With r2SCAN+rVV10, we obtain for Pt₄NiAu in P4/mmm, no. 123 (remark: doubtful: it includes the strain energy of another functional's geometry) an E_form of -0.03 eV/atom.
With PET-MAD-S 1.6 (machine-learned potential), we obtain for Hf₂Si in P6̄2m, no. 189 an E_form of -0.69 eV/atom. Measurements on Hf2Si (I4/mcm) find a formation enthalpy of -190 kJ/mol (298 K).